DFT results

Si0.5Ge0.5(100)-(2×1), with one H on each dimer atom, then modified (added HF: 1.6 per nm²), recoil ejection of GeH2 from the surface, kick along the outward normal to the group GeH2 as a whole, which has 1 Ge-Ge and 1 Ge-Si bonds to the surface and whose Ge lies 1.34 Å below the highest atom, 1.22 nm² cell at 0 K by r2SCAN -> length of its Ge-Ge bond to the surface (before the kick) 2.44 Å, length of its Ge-Si bond to the surface (before the kick) 2.40 Å, mean Ge-H bond length within the group (before the kick) 1.54 Å, total Bader charge of the group (before the kick) -0.08 e